Calculated properties

1. NO adsorbed on Si(111), with one CH3 on each top Si atom, coverage 0.87 per nm², intact: r2SCAN+rVV10 (remark: the gap nearly closes, so it's sensitive to the cell and method; at best metastable, as a reacted form is lower in r2SCAN+rVV10) shortest non-bonded adsorbate N to surface H distance 2.57 Å, maximum change in N–O bond length upon adsorption 0.002 Å